Computed values

a near-interfacial In DB backed by one O and two P in the HfO2/InP(001) heterostructure (In-terminated substrate) (in InP, 1.0 Å from the lower cation-terminated InP(001)/HfO2 interface (no. 2)) was studied in DFT-r2SCAN (remark: one site in one model; shallow levels aren't counted), where its sole stable charge state within the InP band gap equals 1 e.